Calculations on In3Ta in No. 139 with HSE yield a lowest zone-centre optic mode frequency (negative when imaginary) of 74.19 cm^-1.